Calculated properties

[LDA on r2SCAN+rVV10 geometries] substrate-free TiO2 film (tetragonal rutile, P42/mnm) with (110) orientation and 6 layers of cations, p(2×1), clean surfaces, 1 substitutional Ta at Ti sites with 1 N at O sites per 38 Å² cell, dopants in the second cation layer from the surface (remark: not checked against measurements): solution energy (taking up monoclinic TaON and giving off rutile TiO2) = 0.523 eV per Ta, change in the vacuum level difference across the slab relative to the undoped slab (surface closer to the dopants minus surface farther away) = 0.11 eV